1. BaNCOI (Pnma, No. 62): HSE06 formation energy -1.49 eV/atom